First-principles data

- orthorhombic ordered GaP0.125As0.75Sb0.125 in Pmm2, ε_biax = -2% in the (001) plane: GFN1-xTB (tight binding) energy relative to the unstrained cell 5.348 meV/atom, mean in-plane stress, positive in tension -1.802 GPa
- trigonal GeGa4Te7 in P-3m1, under uniaxial strain of -3% in the [1-100] direction: rev-vdW-DF2 (remark: doubtful) energy relative to the unstrained cell 2.289 meV/atom